DFT results

Within DFT (r2SCAN), N substituting for C at the Si-core basal-plane 90° Shockley partial in SiC (P6₃mc, hexagonal) (4H polytype, Burgers vector 1/3⟨1-100⟩, line along ⟨11-20⟩, glide plane (0001), core structure: glide set, with the double-period reconstruction, one defect per 12.3 Å of line) is found to have a nearest-neighbor distance of N at the dislocation core, charge state +1 of 1.86 angstrom, a Löwdin atomic charge of N at the dislocation core (defect charge state +1) of -0.87 e, a distance of the lowest-energy site from the dislocation core centre, charge state +1 of 3.3 angstrom and an excess Voronoi volume of its most stable site in the clean dislocation core, for charge state +1 of -2.8 %.